Computed values

* 3R-Se$_2$Ta (R3m, #160): r2SCAN+rVV10 formation energy -0.94 eV per atom
* AgO$_3$P (P2$_1$/c, #14): DFT (r2SCAN) formation energy -1.71 eV per atom
* As$_3$CuSn$_2$ (Cc, #9): r2SCAN+rVV10 formation energy -0.09 eV per atom
* Cl$_8$H$_2$PaRb (P$\bar{1}$, #2): r2SCAN+rVV10 formation energy -1.72 eV per atom